DFT results

Task: estimate the DFT (r2SCAN) result for a neutral vacant silicon site (site 2 of 3) in titanium niobium nickel silicide TiNbNi₂Si₄ (P4mm, #99) (32-atom cell).
Answer: average displacement of first-nearest-neighbor atoms away from the defect site -0.064 Å and greatest distance moved by any host atom 0.064 Å

Q: What does WC give for a neutral interstitial hydrogen atom in LaCrP₂O₈ (P3̄, #147) (36-atom cell)?
A: The net μ_spin per cell is 10 μ_B and the maximum local spin moment is 3.611 μ_B.